Computed values

r2SCAN predicts that a (11-20) slab of RbCrSe2 (space group P-3m1) (film 5.7 angstroms in thickness) has a magnetic moment of 0.75 μB per atom.

PBEsol gives a (101) slab of Ru4FeIr4 (space group I4/mmm) (film 6.8 angstroms in thickness) a magnetic moment of 0.28 μB per atom.

r2SCAN gives a (110) film of MgMnAu2 (thickness ~9 Å, Al replacing the outermost Mg atoms) a magnetic moment of 1.11 μB per atom.

PBEsol+SOC gives UAl3 (space group Pm-3m) (remark: not the ground state) a magnetic moment of 0.44 μB per atom.